{"compound": "fluorite-type SiO2", "method": "MACE-MPA-0+D3(BJ) (machine-learned potential)", "relative energy E_rel (reference: P41212 structure) [meV per atom]": 1040}